Simulation summary

| Crystal | Space group | Theory | Shear modulus [GPa] | Young's modulus [GPa] |
|---|---|---|---|---|
| Ba8V7O22 | C2/m | r²SCAN+U | 45 | 116 |
| Tm2Mo2C3 | C2/m | DFT-r2SCAN | 114 | 281 |
| Sb4Te3Se3 | R3m | r²SCAN+rVV10 | 20 | 51 |
| alpha-PbSnF4 | P4/nmm | r²SCAN+rVV10 | 13 | 36 |
| TiVO4 | C2/m | DFT-r2SCAN | 99 | 250 |
| Hf3N2 | C2/m | DFT-r2SCAN | 104 | 268 |
| Pd17In4Se4 | I4/m | DFT-r2SCAN | 35 | 95 |
| Sr3Zn | P4/mmm | r²SCAN+rVV10 | 12 | 29 |
| Sr16Ni15RuO48 | P1 | r²SCAN+U | 49 | 125 |
| GdZrP | I4/mmm | DFT-r2SCAN | 53 | 134 |
| Pt4SeS3 | P-4m2 | DFT-r2SCAN | 32 | 90 |
| BaZnSnS4 | Fdd2 | r²SCAN+rVV10 | 19 | 49 |
| n = 3 Ruddlesden–Popper Sr4Ti3O10 | - | r²SCAN+rVV10 | 102 | 253 |
| Cu3Ga | Pmmn | DFT-r2SCAN | 48 | 130 |
| La4AuI5 | C2/m | r²SCAN+rVV10 | 13 | 33 |
| CuCd2AlS4 | I-4 | DFT-r2SCAN | 25 | 67 |